Simulation summary

formula & system & theory & remark & result \\
\hline
amorphous Ga-Zn oxide (Ga:Zn = 1:5) & O atom (bonded to 4 Zn; to 5 Zn without the defect; 3.25 Å from the defect) at an O vacancy with one H 2.4 Å away (charge -1; as H on metal; the missing O was bonded to 4 Zn; the metals nearest to the vacant site are Zn at 1.6 Å, Zn at 1.6 Å, Zn at 1.8 Å, Zn at 2.3 Å and Zn at 3.2 Å) & DFT (r2SCAN) & not checked against measurements; a learned potential made the glass; the structure isn't a minimum in HSE06; it may ionize in a larger cell; metals trap two of the electrons, and in HSE06 such forms are almost never as stable as charge +1; without the cell's charged background, about 0.2 eV higher per unit of positive charge; with the core hole its sign may differ & O 1s binding energy shift in the initial-state approximation, relative to the O mean in the pristine film -0.64 eV; initial-state chemical shift of the O 1s XPS binding energy from the same atom's defect-free value -0.36 eV \\
reaction AlH(Me-amd)* → Al(Me-amd)* + H* on Al/Ru-terminated RuAl(110) & Me-amd: N,N'-dimethylacetamidinate & harmonic transition-state theory on rev-vdW-DF2 & this method missed its lab check on barriers & log10 of the forward rate constant in s⁻¹ at 200 °C 11.5; log10 of the forward rate constant in s⁻¹ at 300 °C 11.8; log10 of the forward rate constant in s⁻¹ at 400 °C 12.1 \\